First-principles data

According to transition-state theory on optB88-vdW//r2SCAN+rVV10, the reaction HfCl4 → HfCl4* (between the inhibitors) at a full inhibitor layer of aniline (bound by aniline → aniline*; 3.3 per nm²), less one molecule per cell, on a-HfO₂ with 6.7 F/nm² (surface cell area 1.19 nm², p = 10 Pa) (remark: not checked against measurements; a lower path may exist; from a constrained structure, not a true saddle; one patch of a glass that a learned potential made; the product can fall back, so it assumes a further step that takes 1 s; the slab has a lower form; the top may be a constrained point on the way into the layer; with estimated vibrations) has a log10 of the net rate per site in s⁻¹, ignoring competing reactions (150 °C) of 4.1, a log10 of the net rate per site in s⁻¹, ignoring competing reactions (250 °C) of 2.0 and a log10 of the net rate per site in s⁻¹, ignoring competing reactions (350 °C) of -0.5.